Calculated properties

RPBE//rev-vdW-DF2 run on the reaction cyclo[CCCH2CHCHCHCHCH]* → cyclo[CCCH2CHCHCCHCH]* + H* on Al/Ir-terminated IrAl(110) finished: activation barrier from the adsorbed reactant = 1.46 eV
LDA on PBEsol geometries run on W5Si3 [I4/mcm], randomly placed Si vacancies, 6.2 per 100 lattice sites, or 17% of the Si sites finished: density of states at the Fermi level = 0.55 states/(eV atom)
r²SCAN+rVV10 run on amorphous SiCN:H dielectric whose H atomic fraction is 39% (represented by Si₃₆N₂₂C₂₈H₅₄), one Cl2 molecule, static structure, most stable location in one simulation box, center-to-nearest-atom distance in undisturbed glass: 2.22 Å, shortest contact: Cl···H 2.43 Å (remark: the glass is a bond-switching model; for the intact gas, which may also react with the glass) finished: harmonic wavenumber of the guest with the glass held still (highest mode) = 420 cm-1, harmonic wavenumber of the guest with the glass held still (2nd highest mode) = 170 cm-1, harmonic wavenumber of the guest with the glass held still (3rd highest mode) = 160 cm-1, harmonic wavenumber of the guest with the glass held still (4th highest mode) = 140 cm-1, harmonic wavenumber of the guest with the glass held still (5th highest mode) = 110 cm-1, harmonic wavenumber of the guest with the glass held still (6th highest mode) = 90 cm-1
r²SCAN on HSE06 geometries run on cubic diamond (C), substitutional fluorine dopant, charge -2, spin 1/2, about Cs symmetry, nucleus: C with 3 C at 1.45 to 1.46 Å, 2.95 Å from the atom with the most spin, mean of 2 alike (remark: in a test radical the isotropic part was over 25% off the all-electron value) finished: isotropic ¹³C hyperfine coupling a = 26.8 MHz, axial ¹³C hyperfine coupling b (A∥ = a + 2b) = 11.4 MHz